First-principles data

reaction Ti(N(CH3)2)2Cl2* + H* → Ti(N(CH3)2)2Cl* + HCl* on Al-terminated Al3Ti(110) precovered with 17.1 H per nm², 1.4 nm² cell; harmonic transition-state theory on r2SCAN+rVV10//rev-vdW-DF2 (remark: the same calculation in rev-vdW-DF2 missed its lab check on clean surfaces' barriers; the layer rearranges into a higher form than its reference, and a lower one may exist; the search may have missed a lower arrangement of the layer; only an estimate, as no saddle converged; may be too fast, as any rise to the separated fragments isn't counted); common logarithm of the rate constant of the forward reaction in s⁻¹ per site, at 200 °C and unit coverages -13.3; common logarithm of the rate constant of the forward reaction in s⁻¹ per site, at 300 °C and unit coverages -8.6; common logarithm of the rate constant of the forward reaction in s⁻¹ per site, at 400 °C and unit coverages -5.3
reaction Ti(CH3)2Cp2* + H* → Ti(CH3)Cp2* + CH4* on Si-terminated C54-TiSi2(111) precovered with 13.2 H per nm², 1.82 nm² cell; harmonic transition-state theory on RPBE//rev-vdW-DF2 (remark: the surface itself rearranges; the layer rearranges into a lower form than its reference; the layer has a lower arrangement that the search missed; the search may have missed a lower arrangement of the layer; may include a further rebuilding of the surface; only an estimate, as no saddle converged; may be too fast, as any rise to the separated fragments isn't counted); common logarithm of the rate constant of the forward reaction in s⁻¹ per site, at 200 °C and unit coverages 1.3; common logarithm of the rate constant of the forward reaction in s⁻¹ per site, at 300 °C and unit coverages 3.3; common logarithm of the rate constant of the forward reaction in s⁻¹ per site, at 400 °C and unit coverages 4.7
elementary step CH3CH2CH3* → CH3CH2CH2* + H* at the Si/Ti-terminated (0001) surface of Ti5Si3; harmonic transition-state theory on RPBE//rev-vdW-DF2 (remark: the program warned about an electronic state; the reactant is unbound in this method, so this means little); log10 of the rate constant of the forward reaction in s⁻¹ at 200 °C 6.3; log10 of the rate constant of the forward reaction in s⁻¹ at 300 °C 7.4; log10 of the rate constant of the forward reaction in s⁻¹ at 400 °C 8.1
elementary step Si3H8* → SiH3SiHSiH3* + H* on NiSi(111) (Ni/Si termination, PF3 precoverage 2.6 nm⁻²), 1.16 nm² cell; harmonic transition-state theory on optB88-vdW//rev-vdW-DF2 (remark: the same calculation in rev-vdW-DF2 missed its lab check on clean surfaces' barriers; an adsorbed state may be short-lived); log10 of the rate constant of the forward reaction in s⁻¹ at 200 °C 9.1; log10 of the rate constant of the forward reaction in s⁻¹ at 300 °C 9.7; log10 of the rate constant of the forward reaction in s⁻¹ at 400 °C 10.2
elementary step Hf(NH2)I3* → Hf(NH)I3* + H* at the Hf/N-terminated (100) surface of HfN; harmonic transition-state theory on optB88-vdW//rev-vdW-DF2 (remark: the same calculation in rev-vdW-DF2 missed its lab check on barriers); log10 of the rate constant of the forward reaction in s⁻¹ at 200 °C 0.6; log10 of the rate constant of the forward reaction in s⁻¹ at 300 °C 2.8; log10 of the rate constant of the forward reaction in s⁻¹ at 400 °C 4.4; log10 of the reverse rate constant in s⁻¹ at 300 °C, per site at unit coverages -2.7
SiH2Cl–H bond-breaking step SiH3Cl* → SiH2Cl* + H* on Ni-terminated δ-Ni2Si(100) (b < a < c) with 5.7 Cl nm⁻² preadsorbed, 1.05 nm² cell; harmonic transition-state theory on RPBE//rev-vdW-DF2 (remark: the layer rearranges into a higher form than its reference, and a lower one may exist; the barrier may be too high, as the path starts above the reactants' lowest state); log10 of the rate constant of the forward reaction in s⁻¹ at 200 °C 7.8; log10 of the rate constant of the forward reaction in s⁻¹ at 300 °C 8.7; log10 of the rate constant of the forward reaction in s⁻¹ at 400 °C 9.4
dissociation of adsorbed CH3OH to adsorbed CH3O and H on Mo(321) with 1.8 preadsorbed acetylacetonate ligands per nm², 1.67 nm² cell, acac: acetylacetonate; harmonic transition-state theory on RPBE//rev-vdW-DF2 (remark: the layer has a lower arrangement that the search missed); log10 of the rate constant of the forward reaction in s⁻¹ at 200 °C 3.6; log10 of the rate constant of the forward reaction in s⁻¹ at 300 °C 5.2; log10 of the rate constant of the forward reaction in s⁻¹ at 400 °C 6.4; log10 of the reverse rate constant in s⁻¹ at 300 °C, per site at unit coverages -7.0
CH2CH(a) → C2H2(a) + H(a) on the Ir(100) facet; harmonic transition-state theory on optB88-vdW//rev-vdW-DF2 (remark: the same calculation in rev-vdW-DF2 missed its lab check on barriers); log10 of the rate constant of the forward reaction in s⁻¹ at 200 °C 10.5; log10 of the rate constant of the forward reaction in s⁻¹ at 300 °C 11.0; log10 of the rate constant of the forward reaction in s⁻¹ at 400 °C 11.3; log10 of the reverse rate constant in s⁻¹ at 300 °C, per site at unit coverages 4.0